Computed values

According to r²SCAN, La2NiPdZn4 [Amm2] has a permittivity at 633 nm (ε1) of 2.6 and a permittivity at 633 nm (ε2) of 24.
At the r²SCAN level, NbZrAs [I4/mmm] shows a plasma frequency of 4.21 eV, a rms Fermi velocity of 5.05 ×10⁵ m/s, a resistivity times mean free path of 14.7 ×10⁻¹⁶ Ω m², a lowest plasma frequency of 3.58 eV, a highest plasma frequency of 4.49 eV and a resistivity times mean free path along best axis of 13.4 ×10⁻¹⁶ Ω m².
At the r²SCAN level, OsPtSrO6 [P312] shows a formation energy of -1.46 eV/atom.
At the r²SCAN level, HfMgAc2O6 [P21/c] shows a field gradient Vzz (Hf) of -3.18 ×10²¹ V/m², a field gradient's asymmetry (Hf) of 0.87, a quadrupole coupling size (Hf) of 259 MHz and a highest NQR line (Hf) of 51.1 MHz.
At the r²SCAN level, RhMn3Li3S8 [R-3m] shows a volume of 16.9 Å³/atom.
According to r2SCAN+rVV10, SnCuYSe3 [P21/m] has a field gradient Vzz (Sn) of 2.84 ×10²¹ V/m² and a field gradient's asymmetry (Sn) of 0.95.
According to r²SCAN, Co6Fe [I4/mmm] has a permittivity at 633 nm (ε1) of -1.0 and a permittivity at 633 nm (ε2) of 11.
At the r²SCAN level, YRuIrP2 [I-4m2] (remark: metallic, and in good metals electrons carry most of the heat) shows a bulk over shear modulus of 1.83, a longitudinal sound speed of 5.89 km/s, a transverse sound speed of 3.31 km/s, a mean sound speed of 3.68 km/s, a Debye temperature of 440 K and a minimum lattice thermal conductivity of 1.1 W/(m K).
At the r2SCAN+rVV10 level, C10H16ClN [P21] shows a field gradient Vzz (N) of 2.83 ×10²¹ V/m², a field gradient's asymmetry (N) of 0.87, a quadrupole coupling size (N) of 1.40 MHz, a highest NQR line (N) of 1.35 MHz, a field gradient Vzz (Cl) of -2.43 ×10²¹ V/m² and a field gradient's asymmetry (Cl) of 0.35.
According to r²SCAN, Ca2CuZn3Al4 [P-4m2] has an interband ε2 (3 eV) of 15 and an interband ε2 (5 eV) of 5.0.
At the r²SCAN level, half-Heusler IrHfAs shows a permittivity at 633 nm (ε1) of 19 and a permittivity at 633 nm (ε2) of 5.3.
According to r2SCAN+rVV10, K3Ac3PaS8 [R-3m] has a sizes of spin moments (with spin-orbit coupling, Pa) of 0.84 μB and a net spin moment (with spin-orbit coupling) of 0.93 μB per formula unit.